[r²SCAN] β-Ga2O3 (space group C2/m) doped with 6.3×10²⁰ cm⁻³ Ge substituting for 1.67% of the Ga, neutral dopants periodically arranged on Cs sites with 4-fold oxygen coordination, undoped lattice constants from r2SCAN, SOC omitted (remark: not checked against measurements; another form is close in energy, and other methods may prefer it): impurity scattering potential for electrons (rms matrix element times cell volume) at q = 0.56 Å⁻¹ and 0.92 eV from the conduction band edge = 70 eV Å³